ordered Sc0.5Al0.5N [C2/m] | SevenNet-l3i5 (machine-learned potential) | highest zone-center phonon frequency of the computed cell: 703.1 cm^-1
Ge4InBiSb2Te10 [Pm] | MACE-MPA-0 (machine-learned potential) | highest zone-center phonon frequency of the computed cell: 154.1 cm^-1
ordered In0.25Ga0.75Sb [P-43m] | LDA | highest zone-center phonon frequency of the computed cell: 212.5 cm^-1 | excess enthalpy over a mechanical mixture of F-43m InSb and F-43m GaSb: 13.30 meV/atom
Hg2Zn2SeSTe2 [Pm] | PET-MAD-S 1.6 (machine-learned potential) | highest zone-center phonon frequency of the computed cell: 287.6 cm^-1 | excess enthalpy over a mechanical mixture of R3m HgZnSTe and R3m HgZnSeTe: 0.511 meV/atom
cesium cadmium triiodide (CsCdI3) [Pm-3m] | r²SCAN | highest zone-center phonon frequency of the computed cell: 132.0 cm^-1
germanium monosulfide (GeS), two-dimensional crystal | PBEsol (remark: doubtful: it relaxed to a cell whose proportions differ from the given one's by over 8%) | highest zone-center phonon frequency of the computed cell: 328.3 cm^-1
zinc-blende cadmium sulfide | PBE | highest zone-center phonon frequency of the computed cell: 272.4 cm^-1
zircon (ZrSiO4) | PBE | highest zone-center phonon frequency of the computed cell: 974.4 cm^-1
selenium (Se) [C2] | PET-MAD-S 1.6 (machine-learned potential) | highest zone-center phonon frequency of the computed cell: 235.4 cm^-1
ordered Hg0.5Cd0.5Se0.5Te0.125S0.375 [Imm2] | MACE-MPA-0+D3(BJ) (machine-learned potential) | highest zone-center phonon frequency of the computed cell: 251.3 cm^-1 | excess enthalpy over a mechanical mixture of Pmm2 HgCdSeTe and Pmm2 HgCdSeS: 11.29 meV/atom
GeScBiSe2Te2 [Pmm2] | MACE-MPA-0 (machine-learned potential) | highest zone-center phonon frequency of the computed cell: 218.9 cm^-1
potassium azide (KN3) [C2/m] | PBEsol | highest zone-center phonon frequency of the computed cell: 2205 cm^-1
ordered GeSe0.5S0.5, two-dimensional crystal | SevenNet-l3i5 (machine-learned potential) | highest zone-center phonon frequency of the computed cell: 265.1 cm^-1 | mixing energy relative to isostructural GeSe and GeS sheets: 0.868 meV/atom
cadmium gallate spinel | PBEsol | highest zone-center phonon frequency of the computed cell: 692.7 cm^-1
CsMgF3 [Pm-3m] | PBEsol | highest zone-center phonon frequency of the computed cell: 389.9 cm^-1
BeIBr [Ima2] | r2SCAN+D3(BJ) | highest zone-center phonon frequency of the computed cell: 553.0 cm^-1 | excess enthalpy over a mechanical mixture of Ibam BeBr2 and Ibam BeI2: 6.662 meV/atom
SrCa5Nb2O8 [I4/mmm] | SevenNet-l3i5 (machine-learned potential) | highest zone-center phonon frequency of the computed cell: 483.8 cm^-1 | excess enthalpy over a mechanical mixture of Pm-3m Ca3NbO4 and Pm-3m Sr3NbO4: 9.793 meV/atom
ordered CdTe0.5S0.5 [P-4m2] | Stillinger-Weber (force field) | highest zone-center phonon frequency of the computed cell: 362.5 cm^-1 | excess enthalpy over a mechanical mixture of F-43m CdS and F-43m CdTe: 37.15 meV/atom
SiGe3 [P-4m2] | PBE | highest zone-center phonon frequency of the computed cell: 383.9 cm^-1
cubic niobium nitride | MACE-MPA-0 (machine-learned potential) | highest zone-center phonon frequency of the computed cell: 376.1 cm^-1
Cu3TaSe3S [R3m] | PBEsol | highest zone-center phonon frequency of the computed cell: 401.8 cm^-1 | excess enthalpy over a mechanical mixture of P-43m Cu3TaS4 and P-43m Cu3TaSe4: -2.749 meV/atom
ordered Ba0.5Sr0.5Zr0.5Ti0.5O3 [I-4] | SevenNet-0 (machine-learned potential) | highest zone-center phonon frequency of the computed cell: 775.6 cm^-1
ordered Hf0.75Ti0.25O2 [C222] | PBEsol | highest zone-center phonon frequency of the computed cell: 835.8 cm^-1 | excess enthalpy over a mechanical mixture of I41/amd TiO2 and I41/amd HfO2: 16.02 meV/atom
Ti2SnO6 [C222] | PBEsol | highest zone-center phonon frequency of the computed cell: 959.2 cm^-1
ordered PbHf0.5Ti0.5O3 [I4/m] | MACE-MPA-0 (machine-learned potential) | highest zone-center phonon frequency of the computed cell: 763.4 cm^-1
ordered Sn0.5Si0.5C [P-4m2] | r²SCAN | highest zone-center phonon frequency of the computed cell: 729.9 cm^-1 | excess enthalpy over a mechanical mixture of F-43m SnC and F-43m SiC: 116.3 meV/atom
Al2TaNbO8 [Cm] | PBE | highest zone-center phonon frequency of the computed cell: 950.8 cm^-1
defect chalcopyrite cadmium gallium telluride | LDA | highest zone-center phonon frequency of the computed cell: 220.8 cm^-1
NaCu4O4 [P-3m1] | MACE-MPA-0 (machine-learned potential) | highest zone-center phonon frequency of the computed cell: 468.4 cm^-1
ordered GaSb0.25As0.75 [P-43m] | PBEsol | highest zone-center phonon frequency of the computed cell: 249.8 cm^-1 | excess enthalpy over a mechanical mixture of F-43m GaAs and F-43m GaSb: 25.09 meV/atom
La3YAl4O12 [Im-3m] | PBE | highest zone-center phonon frequency of the computed cell: 735.9 cm^-1
In2GaAlO6 [Cm] | SevenNet-0 (machine-learned potential) | highest zone-center phonon frequency of the computed cell: 720.1 cm^-1